Calculated properties

[WC] ordered Ba0.5Sr0.5Se0.5Te0.5 (space group R3m), (11-20) surface plane, 11.6 Å film: valence band maximum below the vacuum level = 3.94 eV
[DFT (r2SCAN)] RuGdO4 (space group P2_1/c), (001) surface plane, 7.2 Å film (remark: not the ground state; doubtful: the run may have ended in a false, metastable or unconverged electronic or spin state): valence band maximum below the vacuum level = 4.72 eV